Relaxed structures from a DFT study of these cases:
- the reaction Si(acnac)* + Hacnac(g) → Si(acnac)2* + H* (on O) (acnac = 4-iminopent-2-en-2-olate) at a top Si atom (originally bonded to 4 O) on amorphous SiO2 with 1.4 free OH per nm²
- a top Si atom (originally bonded to 4 O) carrying 1 acnac (the surface has 1 H on its O atoms; acnac = 4-iminopent-2-en-2-olate) on amorphous SiO2 with 1.4 free OH per nm²
- a top Si atom (originally bonded to 4 O) carrying 2 acnac (the surface has 2 H on its O atoms; acnac = 4-iminopent-2-en-2-olate) on amorphous SiO2 with 1.4 free OH per nm²

They can include metastable forms and reference structures, such as a clean host or a free molecule. Learned potentials proposed many of the starting structures, and made any amorphous part.

A slab (C10H26N2O60Si29), relaxed in r2SCAN+rVV10 with the first 34 atoms held:
127
Lattice="12.0481 0 0 -0.1842 12.0409 0 0 0 30" pbc="T T F"
H 6.495 8.504 6
H 1.397 2.37 6.221
H 5.891 4.253 6.189
H 11.44 11.547 6.235
O 0.269 11.591 6.618
O 0.771 2.226 6.933
O 8.161 3.645 7.092
H 10.633 4.226 7.212
Si 6.606 3.958 7.436
Si 6.571 8.685 7.449
Si 0.771 0.764 7.654
O 7.192 10.182 7.744
H 2.94 4.14 7.884
Si 9.444 3.98 8.027
O 5.941 2.668 8.148
O 7.549 7.546 8.092
O 5.076 8.57 8.086
O 2.237 0.405 8.21
O 6.488 5.182 8.481
O 9.145 0.083 8.704
O 11.695 0.874 8.784
O 9.067 5.368 8.81
O 3.884 10.753 8.875
O 9.703 2.679 8.951
Si 7.654 6.183 8.968
Si 7.948 10.878 9.001
Si 3.326 0.06 9.346
Si 10.2 1.178 9.301
Si 4.285 9.267 9.312
O 8.806 9.659 9.647
O 2.968 8.441 9.835
O 6.863 11.426 10.101
O 5.329 9.28 10.562
O 2.308 11.819 10.685
Si 3.063 4.294 9.372
O 3.153 5.886 9.534
O 4.471 1.133 9.635
Si 5.37 2.449 9.621
O 4.428 3.683 10.033
O 1.831 3.677 10.239
O 6.712 2.304 10.51
O 7.344 6.411 10.538
Si 2.894 7.039 10.61
O 10.35 1.061 10.885
O 1.44 6.843 11.261
Si 9.115 9.445 11.267
O 9.075 3.202 11.607
O 11.739 3.192 11.656
Si 1.296 3.364 11.748
O 4.113 7.108 11.683
O 10.559 10.021 11.69
Si 7.048 11.529 11.7
Si 7.666 2.455 11.77
O 8.992 7.907 11.799
Si 10.435 2.317 11.923
Si 5.025 8.433 11.947
Si 7.643 6.978 12.025
Si 1.972 0.299 12.147
O 7.978 10.284 12.078
O 8.13 0.856 12.199
O 1.951 1.943 12.232
H 10.808 6.779 12.545
O 6.446 7.956 12.507
O 0.292 11.799 12.48
O 5.732 11.8 12.588
O 1.556 4.67 12.718
Si 0.955 6.215 12.68
O 11.392 6.041 12.758
O 4.209 9.41 12.91
O 6.794 3.009 12.964
Si 11.226 10.731 13.012
O 7.784 5.813 13.13
O 2.824 11.728 13.234
O 10.317 1.675 13.371
O 1.452 7.296 13.788
O -0.039 9.567 13.829
Si 9.08 0.62 13.904
Si 3.549 10.455 13.942
O 9.991 11.381 13.888
Si 5.955 12.009 14.244
O 7.549 11.674 14.412
Si 7.023 2.659 14.541
Si 1.11 8.686 14.606
O 5.898 1.491 14.808
O 8.458 1.932 14.797
Si 7.591 5.605 14.765
O 2.437 9.625 14.766
H 11.241 5.903 14.917
O 4.788 11.052 14.851
O 6.97 4.118 15.202
O 6.495 6.704 15.234
O 9.028 5.747 15.41
H 11.609 1.71 15.715
O 11.461 6.005 15.852
H 9.551 3.405 16.117
H 6.677 7.135 16.081
H 0.228 7.332 16.063
O 0.596 8.274 16.068
H 8.261 10.069 16.309
N 10.185 3.905 16.732
H 10.626 8.184 16.67
H 10.308 1.257 16.816
C 11.283 1.747 16.758
Si 10.033 5.764 16.806
N 9.843 7.627 17.001
H 9.834 10.187 17.1
C 11.173 3.177 17.19
C 8.818 9.809 17.216
H 11.996 1.196 17.367
C 8.811 8.323 17.387
O 8.596 5.523 17.9
C 7.668 7.694 17.941
C 0.088 3.714 18.068
H 8.333 10.307 18.056
H 6.024 4.979 18.202
C 7.646 6.338 18.213
O 11.069 5.808 18.271
H 6.839 8.308 18.263
H 0.903 3.087 18.395
C -0.029 4.985 18.585
C 6.478 5.697 18.889
H 1.443 6.385 19.173
H 5.73 6.425 19.195
C 0.933 5.516 19.595
H 6.826 5.136 19.758
H 1.668 4.771 19.892
H 0.384 5.863 20.472

A slab (C10H26N2O60Si29), relaxed in r2SCAN+rVV10 with the first 34 atoms held:
127
Lattice="12.0481 0 0 -0.1842 12.0409 0 0 0 30" pbc="T T F"
H 6.495 8.504 6
H 1.397 2.37 6.221
H 5.891 4.253 6.189
H 11.44 11.547 6.235
O 0.269 11.591 6.618
O 0.771 2.226 6.933
O 8.161 3.645 7.092
H 10.633 4.226 7.212
Si 6.606 3.958 7.436
Si 6.571 8.685 7.449
Si 0.771 0.764 7.654
O 7.192 10.182 7.744
H 2.94 4.14 7.884
Si 9.444 3.98 8.027
O 5.941 2.668 8.148
O 7.549 7.546 8.092
O 5.076 8.57 8.086
O 2.237 0.405 8.21
O 6.488 5.182 8.481
O 9.145 0.083 8.704
O 11.695 0.874 8.784
O 9.067 5.368 8.81
O 3.884 10.753 8.875
O 9.703 2.679 8.951
Si 7.654 6.183 8.968
Si 7.948 10.878 9.001
Si 3.326 0.06 9.346
Si 10.2 1.178 9.301
Si 4.285 9.267 9.312
O 8.806 9.659 9.647
O 2.968 8.441 9.835
O 6.863 11.426 10.101
O 5.329 9.28 10.562
O 2.308 11.819 10.685
Si 3.061 4.301 9.373
O 3.15 5.891 9.543
O 4.47 1.134 9.637
Si 5.368 2.453 9.621
O 4.426 3.687 10.032
O 1.831 3.679 10.241
O 6.703 2.314 10.524
O 7.33 6.405 10.536
Si 2.87 7.042 10.619
O 10.364 1.069 10.883
O 1.419 6.829 11.269
Si 9.112 9.46 11.265
O 9.084 3.209 11.592
O 11.755 3.205 11.683
O 4.089 7.123 11.696
O 10.551 10.056 11.675
Si 7.043 11.541 11.701
Si 7.677 2.461 11.769
Si 1.315 3.379 11.759
O 8.967 7.938 11.774
Si 10.444 2.329 11.91
Si 5.036 8.423 11.948
Si 7.682 6.969 12.011
Si 1.974 0.308 12.141
O 7.961 10.29 12.08
O 8.143 0.86 12.19
O 1.969 1.952 12.237
O 0.288 11.828 12.47
O 6.428 7.873 12.552
O 5.729 11.846 12.589
O 1.596 4.675 12.732
O 11.383 6.129 12.719
Si 0.939 6.219 12.703
O 4.271 9.418 12.941
O 6.836 3.013 12.986
Si 11.233 10.741 12.993
O 7.916 5.798 13.094
O 2.824 11.724 13.225
O 10.317 1.683 13.357
H 10.94 5.858 13.54
O 1.504 7.306 13.786
O -0.004 9.596 13.8
Si 9.082 0.606 13.895
Si 3.564 10.467 13.942
O 10.004 11.388 13.882
Si 6.147 0.005 14.248
O 7.546 11.675 14.397
Si 7.095 2.673 14.564
Si 1.118 8.696 14.579
H 0.094 1.33 14.658
Si 8.028 5.469 14.708
O 5.939 1.53 14.84
O 8.503 1.907 14.811
O 2.457 9.627 14.764
O 4.784 11.1 14.855
O 9.569 5.191 15.033
H 6.757 7.265 15.044
H 10.613 2.881 15.185
O 7.108 4.159 15.187
H 1.728 1.595 15.311
O 7.431 6.758 15.505
C 0.668 1.513 15.562
O 11.911 5.795 15.707
H 0.663 5.266 15.775
N 11.14 3.342 15.922
H 0.339 7.321 16.046
O 0.566 8.291 16.036
H 0.567 0.653 16.23
C 0.214 2.756 16.261
Si 10.545 5.025 16.474
H 10.477 7.498 16.693
N 10.026 6.691 17.11
C 1.023 3.254 17.311
O 9.195 4.221 17.335
H 1.961 2.759 17.513
H 8.036 8.758 17.69
H 6.833 3.282 18.027
O 11.497 4.843 18.03
C 9.133 6.985 18.019
H 9.73 9.045 18.108
C 0.564 4.214 18.189
C 8.408 4.673 18.258
C 8.862 8.423 18.324
C 8.374 5.988 18.663
C 7.483 3.648 18.826
H 8.058 2.794 19.189
C 1.326 4.586 19.419
H 1.586 5.646 19.373
H 7.666 6.284 19.422
H 8.564 8.557 19.363
H 2.231 3.994 19.535
H 6.871 4.05 19.63
H 0.686 4.453 20.293

A slab (C10H26N2O60Si29), relaxed in r2SCAN+rVV10 with the first 34 atoms held:
127
Lattice="12.0481 0 0 -0.1842 12.0409 0 0 0 30" pbc="T T F"
H 6.495 8.504 6
H 1.397 2.37 6.221
H 5.891 4.253 6.189
H 11.44 11.547 6.235
O 0.269 11.591 6.618
O 0.771 2.226 6.933
O 8.161 3.645 7.092
H 10.633 4.226 7.212
Si 6.606 3.958 7.436
Si 6.571 8.685 7.449
Si 0.771 0.764 7.654
O 7.192 10.182 7.744
H 2.94 4.14 7.884
Si 9.444 3.98 8.027
O 5.941 2.668 8.148
O 7.549 7.546 8.092
O 5.076 8.57 8.086
O 2.237 0.405 8.21
O 6.488 5.182 8.481
O 9.145 0.083 8.704
O 11.695 0.874 8.784
O 9.067 5.368 8.81
O 3.884 10.753 8.875
O 9.703 2.679 8.951
Si 7.654 6.183 8.968
Si 7.948 10.878 9.001
Si 3.326 0.06 9.346
Si 10.2 1.178 9.301
Si 4.285 9.267 9.312
O 8.806 9.659 9.647
O 2.968 8.441 9.835
O 6.863 11.426 10.101
O 5.329 9.28 10.562
O 2.308 11.819 10.685
Si 3.063 4.3 9.372
O 3.155 5.89 9.535
O 4.471 1.134 9.637
Si 5.368 2.452 9.622
O 4.426 3.685 10.033
O 1.833 3.677 10.241
O 6.702 2.314 10.529
O 7.341 6.395 10.541
Si 2.874 7.039 10.613
O 10.363 1.065 10.884
O 1.418 6.819 11.251
Si 9.117 9.454 11.263
O 9.084 3.205 11.598
O 11.753 3.202 11.68
O 4.087 7.118 11.693
O 10.559 10.047 11.676
Si 7.045 11.534 11.7
Si 7.677 2.457 11.773
Si 1.313 3.375 11.756
O 8.972 7.934 11.774
Si 10.445 2.323 11.912
Si 5.033 8.421 11.946
Si 7.675 6.978 12.016
Si 1.977 0.305 12.144
O 7.975 10.294 12.079
O 8.142 0.856 12.195
O 1.963 1.948 12.24
O 6.432 7.895 12.524
O 0.294 11.817 12.481
O 5.733 11.833 12.591
O 1.59 4.672 12.731
O 11.381 6.136 12.697
Si 0.937 6.215 12.685
O 4.25 9.418 12.924
O 6.842 3.008 12.995
Si 11.235 10.732 12.996
O 7.903 5.817 13.114
O 2.828 11.727 13.23
O 10.32 1.673 13.358
H 10.929 5.853 13.508
O 1.509 7.305 13.763
O -0.014 9.587 13.82
Si 9.086 0.595 13.891
Si 3.566 10.462 13.938
O 10.008 11.378 13.887
Si 5.967 12.026 14.249
O 7.552 11.664 14.399
Si 7.096 2.653 14.569
Si 1.128 8.686 14.565
Si 7.992 5.464 14.713
H 0.042 1.341 14.799
O 5.944 1.509 14.843
O 8.509 1.892 14.82
O 2.454 9.627 14.763
O 4.786 11.085 14.855
O 9.548 5.206 15.03
O 7.11 4.131 15.208
H 10.425 2.888 15.348
O 7.309 6.734 15.459
H 0.631 5.127 15.695
O 11.934 5.734 15.666
C 0.343 1.379 15.844
H 1.409 1.172 15.931
H 0.437 7.26 16.023
O 0.592 8.242 16.024
N 10.983 3.352 16.061
H 11.858 0.583 16.373
H 7.183 6.653 16.41
C 0.004 2.703 16.454
Si 10.518 5.108 16.465
H 10.677 7.589 16.529
N 10.117 6.861 16.964
H 8.304 9.157 17.29
O 9.108 4.485 17.413
C 0.837 3.21 17.478
H 1.73 2.66 17.734
H 10.008 9.306 17.73
C 9.219 7.314 17.794
O 11.447 4.983 18.045
C 9.078 8.792 17.972
H 6.716 3.705 18.13
C 8.315 5.083 18.237
C 0.454 4.276 18.268
C 8.329 6.445 18.469
C 7.326 4.183 18.9
H 8.773 9.041 18.988
H 7.628 6.865 19.177
H 7.857 3.388 19.428
H 1.552 5.721 19.365
C 1.237 4.681 19.474
H 2.108 4.049 19.629
H 6.682 4.719 19.594
H 0.592 4.635 20.355

A slab (C10H26N2O60Si29), relaxed in r2SCAN+rVV10 with the first 34 atoms held:
127
Lattice="12.0481 0 0 -0.1842 12.0409 0 0 0 30" pbc="T T F"
H 6.495 8.504 6
H 1.397 2.37 6.221
H 5.891 4.253 6.189
H 11.44 11.547 6.235
O 0.269 11.591 6.618
O 0.771 2.226 6.933
O 8.161 3.645 7.092
H 10.633 4.226 7.212
Si 6.606 3.958 7.436
Si 6.571 8.685 7.449
Si 0.771 0.764 7.654
O 7.192 10.182 7.744
H 2.94 4.14 7.884
Si 9.444 3.98 8.027
O 5.941 2.668 8.148
O 7.549 7.546 8.092
O 5.076 8.57 8.086
O 2.237 0.405 8.21
O 6.488 5.182 8.481
O 9.145 0.083 8.704
O 11.695 0.874 8.784
O 9.067 5.368 8.81
O 3.884 10.753 8.875
O 9.703 2.679 8.951
Si 7.654 6.183 8.968
Si 7.948 10.878 9.001
Si 3.326 0.06 9.346
Si 10.2 1.178 9.301
Si 4.285 9.267 9.312
O 8.806 9.659 9.647
O 2.968 8.441 9.835
O 6.863 11.426 10.101
O 5.329 9.28 10.562
O 2.308 11.819 10.685
Si 2.955 4.263 9.372
O 2.928 5.857 9.545
O 4.457 1.152 9.624
Si 5.337 2.49 9.637
O 4.348 3.71 10.001
O 1.74 3.583 10.234
O 7.349 6.449 10.525
Si 2.917 7.036 10.618
O 6.556 2.429 10.691
O 10.278 1.037 10.891
Si 9.168 9.493 11.236
O 1.563 6.984 11.466
O 4.266 6.998 11.528
O 8.952 3.165 11.674
O 9.082 7.95 11.732
O 10.604 10.082 11.653
Si 7.027 11.498 11.702
O 11.664 3.084 11.76
Si 1.219 3.291 11.758
Si 5.09 8.355 11.899
Si 10.297 2.264 11.966
Si 7.516 2.473 11.979
Si 7.766 7.01 11.971
O 8.024 10.289 12.047
Si 1.989 0.258 12.164
O 7.978 0.847 12.259
O 1.944 1.905 12.275
H 10.756 6.754 12.41
O 11.347 5.994 12.456
O 6.507 7.892 12.541
O 0.306 11.792 12.547
O 5.678 11.554 12.565
O 1.491 4.63 12.69
Si 0.88 6.168 12.684
O 4.153 9.199 12.882
O 8.147 5.863 13.016
Si 11.22 10.723 13.024
O 2.83 11.602 13.217
O 6.781 2.981 13.278
O 10.143 1.605 13.406
O -0.083 9.5 13.8
Si 3.544 10.3 13.892
Si 9.007 0.474 14.029
O 1.209 7.113 13.991
O 10.019 11.314 13.96
Si 5.954 11.797 14.216
O 7.542 11.408 14.354
H 0.237 1.412 14.643
Si 8.265 5.537 14.618
Si 1.018 8.629 14.605
O 5.936 1.234 14.74
O 2.406 9.469 14.699
H 6.803 7.216 14.824
O 4.783 10.811 14.825
Si 7.087 2.593 14.919
O 8.446 1.595 15.11
O 8.032 4.037 15.058
O 9.806 5.85 15.09
O 7.264 6.586 15.383
C 0.035 1.569 15.705
H 10.069 3.124 15.729
H 11.138 1.083 15.932
C -0.024 3.029 15.993
N 10.893 3.677 15.987
H 2.696 6.469 16.028
O 0.492 8.445 16.134
H 2.122 3.148 16.216
H 0.84 1.106 16.275
O 6.209 3.072 16.258
C 1.198 3.703 16.272
H 5.525 2.413 16.405
Si 10.516 5.423 16.494
H 0.568 7.537 16.465
C 1.243 5.021 16.577
O 0.139 5.771 16.688
C 2.508 5.756 16.835
H 10.727 7.888 16.787
H 3.355 5.075 16.884
N 10.207 7.119 17.206
H 8.05 9.173 17.288
O 9.58 4.718 17.729
H 2.435 6.323 17.765
H 9.703 9.571 17.766
C 9.167 7.496 17.903
C 8.843 8.948 18.008
H 7.175 3.653 18.18
C 8.554 5.208 18.413
C 8.321 6.546 18.521
C 7.69 4.162 19.004
H 8.468 9.201 19
H 7.46 6.889 19.073
H 8.301 3.421 19.522
H 6.956 4.586 19.686
